First-principles data

DFT-LDA run on NbTi3C4 [R-3m] finished: cell length a = 3.052 Å, c = 29.79 Å
DFT (PBEsol) run on Hf2GeSiO8 [I-4m2], N substituting for O (next to 1 Si), 3.12% N finished: cell length a = 6.643 Å, c = 6.114 Å, average distance from the dopant site to its nearest neighbor = 1.723 Å, atomic volume change ΔΩ/Ω_0 = 0.458 %
DFT (PBE) run on In2Al2P3As [R3m], Zn replacing Al (Zn_Al) (next to 3 As and 1 P), sublattice concentration 1/8 finished: cell length a = 4.077 Å, c = 40.22 Å, mean dopant-site bond length (CN = 4) = 2.454 Å, atomic volume change ΔΩ/Ω_0 = -0.174 %
PBE+D3(BJ) run on MoSeTe [P-6m2], As replacing Se (As_Se), sublattice concentration 1/8 finished: cell length a = 3.392 Å, c = 12.88 Å, mean dopant-site bond length (CN = 3) = 2.562 Å, atomic volume change ΔΩ/Ω_0 = -1.549 %
DFT (PBEsol) run on BC8 C, substitutional Ga dopant (Ga_C), sublattice concentration 1/32 finished: cell length a = 4.535 Å, mean dopant-site bond length (CN = 4) = 1.869 Å, atomic volume change ΔΩ/Ω_0 = 5.644 %
DFT (PBE) run on Li3LaCSe [P3m1] finished: cell length a = 4.033 Å, c = 6.805 Å, density = 4.343 g/cm³, mean nearest-neighbour distance = 2.383 Å, mean Se–neighbor distance (7 nearest neighbors) = 2.617 Å
DFT (PBE) run on In3Ga3As5Sb [Pm], Si replacing Ga (Si_Ga) (site 2 of 3), sublattice concentration 1/6 finished: cell length a = 7.436 Å, cell length b = 4.292 Å, c = 10.44 Å, mean dopant-site bond length (CN = 4) = 2.478 Å, atomic volume change ΔΩ/Ω_0 = 0.234 %
DFT (PBEsol) run on PtSnS [P213], I replacing S (I_S), dopant: I, 12.5% finished: cell length a = 6.182 Å, mean dopant-site bond length (CN = 4) = 2.705 Å, atomic volume change ΔΩ/Ω_0 = 3.515 %
DFT (PBE) run on ScGaN2 [P3m1] finished: cell length a = 3.388 Å, c = 5.302 Å, density = 4.496 g/cm³, mean nearest-neighbour distance = 2.006 Å, shortest interatomic contact = 1.967 Å
PBE+D3(BJ) run on 4H-SnS2 finished: cell length a = 3.664 Å, c = 11.61 Å; vs measured: a = 3.65, c = 11.8 Å (berndtite-4H)
DFT (PBEsol) run on AlPO4 [I-4], Ga replacing Al (Ga_Al), sublattice concentration 1/5 finished: cell length a = 5.004 Å, c = 7.413 Å, mean dopant-site bond length (CN = 4) = 1.822 Å, atomic volume change ΔΩ/Ω_0 = -1.220 %
r²SCAN+rVV10 run on BN [P-6m2] finished: cell length a = 2.502 Å, c = 6.450 Å; vs measured: a = 2.504, c = 6.674 Å (α-BN, graphite type)